MnB4 [Immm], 120° spiral spin structure by r2SCAN+rVV10 => D(E) averaged from about 0.4 eV below to about 0.4 eV above EF 0.086 states/eV per atom, largest local magnetic moment (spin contribution) 0.723 μB, energy relative to the solution from a ferromagnetic initial guess -16.00 meV per Mn atom
W2TiTe6 [P-6m2] by TM => D(E) averaged from about 0.2 eV below to about 0.2 eV above EF 0.230 states/eV per atom
Ca2FeBiO6 [C2/m] by DFT (PBEsol) (remark: not the ground state; doubtful) => atomic volume 12.4 A^3/atom
NiAu2 [Cmmm], ordered Cmmm structure by SCAN => atomic volume 14.8 A^3/atom